Computed values

Formula, Symmetry, Case, Method, Remark, Result
(10-10)-oriented hexagonal LaRhGa surface, "P-62m, No. 189", t_film = 18.4 Å, GGA-PBEsol, -, surface energy per unit area 1.21 J/m2
In2Ga5Sb7, I-4m2, "Hg substituting for Ga (site 2 of 3), 1 in 10", r²SCAN, -, theoretical ε(lowest unoccupied) − ε(highest occupied) 0.000 eV
(010)-oriented monoclinic MgAgInSe3 surface, "Cm, No. 8", t_film = 6.4 Å, GGA-PBEsol, -, theoretical E_g^dir 1.307 eV
orthorhombic Hf5Zr3N8O4, "Imm2, No. 44", -, r²SCAN, -, formation energy from the elements -2.40 eV per atom
NbSn2Se5S, Cm, -, r2SCAN+D3(BJ), -, crystal density 5.534 g cm⁻³; mean nearest-neighbor separation 2.608 angstrom; lattice parameter a 14.04 angstrom; lattice constant b 3.692 angstrom; unit cell dimension c 9.028 angstrom; β (conventional cell) 103.7 degrees
(001)-oriented triclinic Ag8Cu surface, "P-1, No. 2", t_film = 6.1 Å, r2SCAN+D3(BJ)-ATM, doubtful: it includes the strain energy of another functional's geometry, surface energy per unit area 1.31 J/m2
tetragonal SrAgAl6, "P4/mmm, No. 123", "Cu substitutional on Ag (Cu(Ag)), sublattice concentration 1/4", PET-OMAD-S (machine-learned potential), -, ΔE_sub -0.29 eV
Rb2SbF5, Cmcm, "(001) surface, 10.2 Å film", HSE, -, ionization energy 6.60 eV
NbIrNi4, F-43m, "neutral Nb vacancy, 24-atom cell", r²SCAN, -, mean radial shift ⟨Δr⟩ of the defect's first neighbours (negative if inward) 0.002 angstrom; maximum displacement of a host atom from its unrelaxed position 0.035 angstrom
SrPdZnSn2, -, "(100) film, about 9 Å thick (on the ordered crystal's own axes), with Ni for the outermost Pd", GGA-PBEsol, -, average DOS within approximately ±0.2 eV of the Fermi level 0.555 states/eV per atom
(010)-oriented orthorhombic Ti2WCo3Ge3 surface, "Amm2, No. 38", t_film = 15.7 Å, MACE-MPA-0 (machine-learned potential), -, surface energy per unit area 2.27 J/m2
HfTiMoNi, P4mm, "(110) surface, 11.2 Å film", HSE, -, average DOS within approximately ±0.2 eV of the Fermi level 0.702 states/eV per atom